Calculated properties

According to RPBE ΔSCF on r²SCAN+rVV10 geometries, a surface Al atom (bonded to 6 Ni and 4 Al, and to C of the adsorbate; level with the adsorbate-free surface's top heavy atom) beside reacted GaEt3 (split into C4H10Ga (on Al and Ni) and C2H5 (on Al and Ni)) on bare NiAl(110) (coverage 1.08 per nm²) (remark: its lab check passed, but had no case like this; its calibration, in a metal, may not carry over; other products may be lower) has an Al 2p3/2 binding energy (referenced to the Fermi level, calibrated to one measured line) of 72.53 eV.
At the PBEsol ΔSCF on r²SCAN+rVV10 geometries level, a surface Al atom (bonded to 3 N, and to N of the adsorbate; 0.1 Å below the adsorbate-free surface's top heavy atom) beside intact adsorbed aniline on clean (10-10)-oriented AlN surface (θ = 1.08 nm⁻²) (remark: its lab check passed, but had no case like this; its calibration, in a metal, may not carry over) shows a binding energy E_b of the aluminum 2p3/2 level with respect to the vacuum level of the surface without adsorbates (calibrated to one measured line) of 77.78 eV.